According to DFT (r2SCAN), NbMn intermetallic (Pm-3m, no. 221) has a total magnetic moment per atom of 0.00 Bohr magnetons per atom. According to DFT (r2SCAN), zirconium indium boride (Zr2InB3) (P-3m1, no. 164) has a total magnetic moment per atom of 0.00 Bohr magnetons per atom.